ordered ZnS0.5Te0.5(11-20) surface [P3m1], 8.1-Å-thick slab by HSE → calculated band-gap energy 2.97 eV [expt.: bulk ZnS0.5Te0.5 (alloy): band gap 2.36 eV]
zincblende Si0.5Ge0.5(110) surface, H-terminated 7.8 Å slab by PBE0@PBE → electron affinity χ 2.73 eV
CdZrO3 [R32] by GGA-PBE → lattice parameter a 5.653 Å, unit-cell edge length c 14.90 Å, ρ 6.081 g/cm³, ⟨d_NN⟩ 2.141 Å, average distance from Zr to its 6 nearest neighbors 2.131 Å
GaTa4Se8(001) surface [F-43m], 10.3-Å-thick slab by PET-OMat-S (machine-learned potential) → γ_surf 0.28 J/m2
YAlN2(11-20) surface [R3m], 3.4-Å-thick slab by GGA-PBEsol → VBM depth below vacuum 3.33 eV
ordered Ga0.5Al1.5O3 [R3], neutral Al monovacancy (VAl) (site 1 of 3), 40 atoms per supercell by GGA-PBEsol → total spin magnetic moment of the cell 3 μB, max. atomic spin moment m_s 0.345 μB
sulvanite-type Cu3NbS4 by r²SCAN+D3(BJ)-ATM → directional harmonic mean hole mass ⟨1/m_h*⟩⁻¹ 0.789 mₑ
SnSi2Ge3 [P3m1] by GGA-PBEsol → lattice parameter a 4.048 Å, unit-cell edge length c 9.958 Å, ρ 4.615 g/cm³, ⟨d_NN⟩ 2.431 Å, smallest separation between two non-hydrogen atoms 2.382 Å
Ga2BAsSb2 [Imm2] by LDA → calculated band-gap energy 0.00 eV
Li3GaAl2O6 [C2/m], (100) surface, 13.0 Å film by SevenNet-0 (machine-learned potential) → γ_surf 1.82 J/m2
ordered Hf0.5Zr0.5TaO4 [Pm] by r²SCAN → N(E) within ~0.4 eV of E_F 0.402 states/eV per atom
IrRhAl4 [I4/mmm], neutral Rh vacancy, 24-atom cell, from the pure elements by LDA (remark: doubtful: it includes the strain energy of another functional's geometry) → formation energy E_f 3.01 eV